Calculated properties

Task: estimate the DFT (r2SCAN) result for Cu3Au8In2 (Cmmm).
Answer: electron occupation of the 3d subshell per copper atom 9.8, DOS-weighted average of E − EF over occupied Cu 3d states -2.54 eV, electron occupation of the 5d subshell per gold atom 9.7, DOS-weighted average of E − EF over occupied Au 5d states -4.79 eV, electron occupation of the 5s subshell per indium atom 1.4 and DOS-weighted average of E − EF over occupied In 5s states -5.56 eV

Q: What does DFT (r2SCAN) give for HfCo6P4 (P-6m2)?
A: The electron occupation of the 5d subshell per hafnium atom is 3.2, the DOS-weighted average of E − EF over occupied Hf 5d states is -4.08 eV, the electron occupation of the 3d subshell per cobalt atom is 7.9, the DOS-weighted average of E − EF over occupied Co 3d states is -2.60 eV, the electron occupation of the 3p subshell per phosphorus atom is 3.7 and the DOS-weighted average of E − EF over occupied P 3p states is -5.92 eV.

Q: What does DFT (r2SCAN) give for Gd2B3C2 (Cmmm)?
A: The electron occupation of the 5d subshell per gadolinium atom is 1.9, the DOS-weighted average of E − EF over occupied Gd 5d states is -3.28 eV, the electron occupation of the 4f subshell per gadolinium atom is 7.1, the DOS-weighted average of E − EF over occupied Gd 4f states is -4.68 eV, the electron occupation of the 2p subshell per boron atom is 2.3 and the DOS-weighted average of E − EF over occupied B 2p states is -4.73 eV.

Task: estimate the DFT (r2SCAN) result for TlAgBeF4 (P21/m).
Answer: electron occupation of the 6s subshell per thallium atom 1.8, Tl 6s-band center vs. VBM (occupied states) -2.25 eV, electron occupation of the 6p subshell per thallium atom 0.5, Tl 6p-band center vs. VBM (occupied states) -3.42 eV, electron occupation of the 4d subshell per silver atom 9.9 and Ag 4d-band center vs. VBM (occupied states) -0.87 eV

Task: estimate the DFT (r2SCAN) result for Ti2MnFe3 (P63/mmc).
Answer: electron occupation of the 3d subshell per titanium atom 2.9, DOS-weighted average of E − EF over occupied Ti 3d states -1.89 eV, electron occupation of the 3d subshell per manganese atom 5.8, DOS-weighted average of E − EF over occupied Mn 3d states -2.19 eV, electron occupation of the 3d subshell per iron atom 6.8 and DOS-weighted average of E − EF over occupied Fe 3d states -2.52 eV

Q: What does r2SCAN+rVV10 give for C16H17NO5 (P-1)?
A: The electron occupation of the 2p subshell per carbon atom is 2.7, the C 2p-band center vs. VBM (occupied states) is -5.08 eV, the electron occupation of the 1s subshell per hydrogen atom is 0.6, the H 1s-band center vs. VBM (occupied states) is -6.15 eV, the electron occupation of the 2p subshell per oxygen atom is 4.6 and the O 2p-band center vs. VBM (occupied states) is -3.91 eV.

Task: estimate the DFT (r2SCAN) result for La3Cu2Sn7 (Cmmm).
Answer: electron occupation of the 5d subshell per lanthanum atom 2.3, DOS-weighted average of E − EF over occupied La 5d states -2.59 eV, electron occupation of the 4f subshell per lanthanum atom 0.2, DOS-weighted average of E − EF over occupied La 4f states -1.46 eV, electron occupation of the 3d subshell per copper atom 9.7 and DOS-weighted average of E − EF over occupied Cu 3d states -3.86 eV

Task: estimate the DFT (r2SCAN) result for HoCo6Ge6 (P6/mmm).
Answer: electron occupation of the 4p subshell per germanium atom 2.9 and DOS-weighted average of E − EF over occupied Ge 4p states -4.19 eV

Q: What does DFT (r2SCAN) give for Sc6CuAs2 (P-62m)?
A: The electron occupation of the 3d subshell per scandium atom is 1.9, the DOS-weighted average of E − EF over occupied Sc 3d states is -1.69 eV, the electron occupation of the 3d subshell per copper atom is 9.6, the DOS-weighted average of E − EF over occupied Cu 3d states is -3.57 eV, the electron occupation of the 4s subshell per arsenic atom is 1.6 and the DOS-weighted average of E − EF over occupied As 4s states is -11.64 eV.

Task: estimate the r2SCAN+U result for Mg2TiO2(BO3) (Pbam).
Answer: electron occupation of the 3d subshell per titanium atom 2.1, Ti 3d-band center vs. VBM (occupied states) -3.17 eV, electron occupation of the 2p subshell per boron atom 1.0, B 2p-band center vs. VBM (occupied states) -7.19 eV, electron occupation of the 2p subshell per oxygen atom 5.2 and O 2p-band center vs. VBM (occupied states) -5.11 eV

Q: What does DFT (r2SCAN) give for CoRuAlSi (Pmmm)?
A: The electron occupation of the 3d subshell per cobalt atom is 8.1, the DOS-weighted average of E − EF over occupied Co 3d states is -2.29 eV, the electron occupation of the 4d subshell per ruthenium atom is 7.7, the DOS-weighted average of E − EF over occupied Ru 4d states is -3.60 eV, the electron occupation of the 3p subshell per aluminum atom is 2.1 and the DOS-weighted average of E − EF over occupied Al 3p states is -5.16 eV.

Task: estimate the DFT (r2SCAN) result for ordered ScSb0.5P0.5 (P63/mmc).
Answer: electron occupation of the 3d subshell per scandium atom 1.8, DOS-weighted average of E − EF over occupied Sc 3d states -2.41 eV, electron occupation of the 5s subshell per antimony atom 1.6, DOS-weighted average of E − EF over occupied Sb 5s states -9.15 eV, electron occupation of the 5p subshell per antimony atom 3.9 and DOS-weighted average of E − EF over occupied Sb 5p states -2.29 eV

Task: estimate the DFT (r2SCAN) result for Mn3Ni3As2P (P-62m).
Answer: electron occupation of the 4p subshell per arsenic atom 4.1, DOS-weighted average of E − EF over occupied As 4p states -4.78 eV, electron occupation of the 3p subshell per phosphorus atom 4.0 and DOS-weighted average of E − EF over occupied P 3p states -5.39 eV

Task: estimate the DFT (r2SCAN) result for Y2SCl4 (C2/c).
Answer: electron occupation of the 4d subshell per yttrium atom 1.6, electron occupation of the 3p subshell per sulfur atom 4.8, S 3p-band center vs. VBM (occupied states) -1.02 eV, electron occupation of the 3p subshell per chlorine atom 5.5 and Cl 3p-band center vs. VBM (occupied states) -2.41 eV

Q: What does r2SCAN+U give for Na4CuPoO6 (C2/c)?
A: The electron occupation of the 3d subshell per copper atom is 9.2, the Cu 3d-band center vs. VBM (occupied states) is -3.38 eV, the electron occupation of the 6p subshell per polonium atom is 1.4, the Po 6p-band center vs. VBM (occupied states) is -4.67 eV, the electron occupation of the 2p subshell per oxygen atom is 5.1 and the O 2p-band center vs. VBM (occupied states) is -2.16 eV.

Q: What does DFT (r2SCAN) give for LaF3 (P63cm)?
A: The electron occupation of the 5d subshell per lanthanum atom is 0.9, the La 5d-band center vs. VBM (occupied states) is -2.16 eV, the electron occupation of the 4f subshell per lanthanum atom is 0.2, the La 4f-band center vs. VBM (occupied states) is -1.39 eV, the electron occupation of the 2p subshell per fluorine atom is 5.5 and the F 2p-band center vs. VBM (occupied states) is -1.32 eV.

Q: What does r2SCAN+rVV10 give for Rb2Ag2HfTe4 (C222)?
A: The electron occupation of the 4p subshell per rubidium atom is 6.0, the Rb 4p-band center vs. VBM (occupied states) is -11.52 eV, the electron occupation of the 4d subshell per silver atom is 9.9, the Ag 4d-band center vs. VBM (occupied states) is -4.08 eV, the electron occupation of the 5d subshell per hafnium atom is 3.0 and the electron occupation of the 5s subshell per tellurium atom is 1.8.

Task: estimate the DFT (r2SCAN) result for BaLa3Ag4 (P4/mmm).
Answer: electron occupation of the 5p subshell per barium atom 5.9, DOS-weighted average of E − EF over occupied Ba 5p states -14.00 eV, electron occupation of the 5d subshell per lanthanum atom 2.4, DOS-weighted average of E − EF over occupied La 5d states -1.64 eV, electron occupation of the 4f subshell per lanthanum atom 0.1 and DOS-weighted average of E − EF over occupied La 4f states -1.48 eV

Q: What does r2SCAN+U give for Ba2CaBi2CuF14 (C2/c)?
A: The electron occupation of the 3d subshell per copper atom is 9.1, the Cu 3d-band center vs. VBM (occupied states) is -2.87 eV, the electron occupation of the 2p subshell per fluorine atom is 5.7 and the F 2p-band center vs. VBM (occupied states) is -2.51 eV.

Task: estimate the DFT (r2SCAN) result for Ca3NiGa3 (C2/m).
Answer: electron occupation of the 3d subshell per nickel atom 9.0, DOS-weighted average of E − EF over occupied Ni 3d states -1.75 eV, electron occupation of the 4s subshell per gallium atom 1.5, DOS-weighted average of E − EF over occupied Ga 4s states -6.07 eV, electron occupation of the 4p subshell per gallium atom 2.8 and DOS-weighted average of E − EF over occupied Ga 4p states -1.84 eV

Task: estimate the DFT (r2SCAN) result for YSc4In15 (P4/mmm).
Answer: electron occupation of the 4d subshell per yttrium atom 2.4, DOS-weighted average of E − EF over occupied Y 4d states -2.28 eV, electron occupation of the 3d subshell per scandium atom 2.0, DOS-weighted average of E − EF over occupied Sc 3d states -1.75 eV, electron occupation of the 5s subshell per indium atom 1.1 and DOS-weighted average of E − EF over occupied In 5s states -5.66 eV

Q: What does r2SCAN+U give for La3VO6 (Cmc21)?
A: The electron occupation of the 2p subshell per oxygen atom is 4.8 and the O 2p-band center vs. VBM (occupied states) is -3.98 eV.

Q: What does DFT (r2SCAN) give for NbZnAl (Amm2)?
A: The electron occupation of the 4d subshell per niobium atom is 4.6, the DOS-weighted average of E − EF over occupied Nb 4d states is -1.75 eV, the electron occupation of the 3d subshell per zinc atom is 9.9, the DOS-weighted average of E − EF over occupied Zn 3d states is -7.64 eV, the electron occupation of the 3p subshell per aluminum atom is 2.6 and the DOS-weighted average of E − EF over occupied Al 3p states is -3.67 eV.

Task: estimate the DFT (r2SCAN) result for Zr2CoRu (P4/mmm).
Answer: electron occupation of the 4d subshell per zirconium atom 3.0, DOS-weighted average of E − EF over occupied Zr 4d states -2.57 eV, electron occupation of the 3d subshell per cobalt atom 7.8, DOS-weighted average of E − EF over occupied Co 3d states -2.34 eV, electron occupation of the 4d subshell per ruthenium atom 7.4 and DOS-weighted average of E − EF over occupied Ru 4d states -2.73 eV

Task: estimate the DFT (r2SCAN) result for BaCaCuGeSi2 (Fmmm).
Answer: electron occupation of the 5p subshell per barium atom 6.0, DOS-weighted average of E − EF over occupied Ba 5p states -13.53 eV, electron occupation of the 3d subshell per copper atom 9.8, DOS-weighted average of E − EF over occupied Cu 3d states -3.36 eV, electron occupation of the 4s subshell per germanium atom 1.5 and DOS-weighted average of E − EF over occupied Ge 4s states -8.69 eV

Q: What does r2SCAN+rVV10 give for La5Te5S (C2/m)?
A: The electron occupation of the 5d subshell per lanthanum atom is 2.1, the electron occupation of the 4f subshell per lanthanum atom is 0.2, the DOS-weighted average of E − EF over occupied La 4f states is -2.41 eV, the electron occupation of the 5s subshell per tellurium atom is 1.6, the DOS-weighted average of E − EF over occupied Te 5s states is -11.62 eV and the electron occupation of the 5p subshell per tellurium atom is 4.4.

Task: estimate the DFT (r2SCAN) result for Sr2GaSn3 (Cm).
Answer: electron occupation of the 5p subshell per tin atom 3.1 and DOS-weighted average of E − EF over occupied Sn 5p states -2.20 eV

Task: estimate the DFT (r2SCAN) result for La2Ag4GaAl3 (P-4m2).
Answer: electron occupation of the 5d subshell per lanthanum atom 2.2, DOS-weighted average of E − EF over occupied La 5d states -1.94 eV, electron occupation of the 4f subshell per lanthanum atom 0.1, DOS-weighted average of E − EF over occupied La 4f states -1.57 eV, electron occupation of the 4d subshell per silver atom 9.7 and DOS-weighted average of E − EF over occupied Ag 4d states -5.41 eV

Task: estimate the DFT (r2SCAN) result for Na2CdIrF8 (Cmmm).
Answer: electron occupation of the 4d subshell per cadmium atom 9.9, Cd 4d-band center vs. VBM (occupied states) -6.61 eV, electron occupation of the 5d subshell per iridium atom 6.4, Ir 5d-band center vs. VBM (occupied states) -3.31 eV, electron occupation of the 2p subshell per fluorine atom 5.6 and F 2p-band center vs. VBM (occupied states) -4.06 eV

Task: estimate the DFT (r2SCAN) result for Pd2CuGe (Cmcm).
Answer: electron occupation of the 4d subshell per palladium atom 9.3, DOS-weighted average of E − EF over occupied Pd 4d states -3.60 eV, electron occupation of the 3d subshell per copper atom 9.8, DOS-weighted average of E − EF over occupied Cu 3d states -2.79 eV, electron occupation of the 4s subshell per germanium atom 1.5 and DOS-weighted average of E − EF over occupied Ge 4s states -9.46 eV

Q: What does r2SCAN+U give for BiCu6O8 (Fm-3m)?
A: The electron occupation of the 6s subshell per bismuth atom is 1.6, the DOS-weighted average of E − EF over occupied Bi 6s states is -9.22 eV, the electron occupation of the 6p subshell per bismuth atom is 1.2, the DOS-weighted average of E − EF over occupied Bi 6p states is -5.14 eV, the electron occupation of the 3d subshell per copper atom is 9.2 and the DOS-weighted average of E − EF over occupied Cu 3d states is -4.81 eV.

Q: What does r2SCAN+rVV10 give for C6H8N10S2Zn (P-1)?
A: The electron occupation of the 1s subshell per hydrogen atom is 0.6, the H 1s-band center vs. VBM (occupied states) is -7.60 eV, the electron occupation of the 3p subshell per sulfur atom is 3.8 and the S 3p-band center vs. VBM (occupied states) is -3.87 eV.